PBEsol gives FeIr<sub>4</sub>Ru<sub>4</sub> [I4/mmm, no. 139] an enthalpy of formation of -0.01 eV/atom.
vdW-DF-cx gives Ca2HfIr3 [P63/mmc] a DOS within ~0.4 eV of E<sub>F</sub> of 0.631 states/eV per atom.
r2SCAN+SOC gives Se<sub>Mo</sub><sup>0</sup> (site 3 of 4) in a sheet of Mo<sub>4</sub>S<sub>8</sub>Se<sub>2</sub>Ti (30-atom supercell, referenced to the pure elements) (remark: doubtful: it includes the strain energy of another functional's geometry) a formation energy E<sub>f</sub> of 6.18 eV.
PET-OMat-S (machine-learned potential) gives P<sub>B</sub> in AlB<sub>2</sub>Rh<sub>5</sub>Sc<sub>2</sub> [P4/mbm, no. 127] (1-in-8 replacement) a substitution energy of -0.01 eV.
r2SCAN+D3(BJ) gives a sheet of VSn3SSe7 [Pm] (1 layer) an ionization potential (IP) of 5.93 eV.
HSE06 gives CdZn5S5Se [Cm] a calculated largest spacing between adjacent energy levels near the Fermi level of 2.506 eV and a calculated energy gap between occupied and unoccupied states of 2.506 eV.
optB88-vdW gives Ag<sub>Po</sub> in Hg<sub>2</sub>PoTe [P4/mmm, no. 123] (1-in-8 replacement) (remark: doubtful: it includes the strain energy of another functional's geometry) a substitution energy of 0.30 eV.
r2SCAN+SOC gives a neutral Ag vacancy in Sr2AgZn [P4/mmm] (32-atom cell, from the pure elements) (remark: doubtful: it includes the strain energy of another functional's geometry) a formation energy E<sub>f</sub> of 0.52 eV.
SevenNet-0 (machine-learned potential) gives Al<sub>4</sub>Mn<sub>8</sub>TaTi<sub>3</sub> [Pm-3m, no. 221] a VRH shear modulus G of 73.26 GPa, a modulus of elasticity (Hill average) of 195.4 GPa, a highest Gamma-point phonon wavenumber of the calculated cell of 340.8 cm^-1, a mixing energy relative to TiMn<sub>2</sub>Al and TaMn<sub>2</sub>Al in the Fm-3m structure of -11.17 meV/atom, a Hill-averaged Poisson ratio of 0.334 and a speed of sound (longitudinal, polycrystalline) of 6.561 km s⁻¹.
PBEsol+SOC gives Mo<sub>Hg</sub> in HgTe [P3<sub>2</sub>21, no. 154] (1-in-12 replacement) (remark: doubtful: the moment doesn't fit the electron count, so bands are partly filled on this k-mesh) a net magnetic moment of the simulation cell (spin only) of 2.214 Bohr magnetons, a maximum spin magnetic moment on a single atom of 1.799 Bohr magnetons and a maximum absolute site-resolved orbital moment m<sub>orb</sub> of 0.015 Bohr magnetons.
HSE06 predicts that a neutral Te-on-Rh antisite in KRhTe2 [R-3m] (28-atom cell) has a calculated largest spacing between adjacent energy levels near the Fermi level of 1.049 eV and a calculated energy gap between occupied and unoccupied states of 0.000 eV.
r2SCAN gives BrFRb [I4/mmm, no. 139] a calculated VBM–CBM gap of 2.56 eV.
HSE06 gives the (100) facet of MnPd<sub>8</sub> [I4/mmm, no. 139] (film 8.2 angstroms in thickness) a DOS within ~0.2 eV of E<sub>F</sub> of 0.421 states/eV per atom, a spin polarization P close to the Fermi level of -43.93 % and a maximum spin magnetic moment on a single atom of 4.407 Bohr magnetons.
Experimentally, Ag2CdGeS4 (orthorhombic, Pna2_1, Pna21) has a band gap of 2.32 eV. HISS gives wurtz-stannite Ag<sub>2</sub>CdGeS<sub>4</sub> a calculated largest spacing between adjacent energy levels near the Fermi level of 2.374 eV and a calculated energy gap between occupied and unoccupied states of 2.374 eV.
r2SCAN predicts that Mg<sub>Ag</sub> in AgBiCa [Cmc2<sub>1</sub>, no. 36] (1-in-8 replacement) has an a of 4.887 Å, a lattice constant b of 8.493 Å, a lattice parameter c of 7.753 Å, a mean dopant–neighbour distance over the 7 closest atoms of 3.124 Å and a relative change in volume per atom of 0.746 %.
SCAN gives C<sub>4</sub>Ta<sub>3</sub>Zr [C2/m, no. 12] a DOS within ~0.4 eV of E<sub>F</sub> of 0.287 states/eV per atom.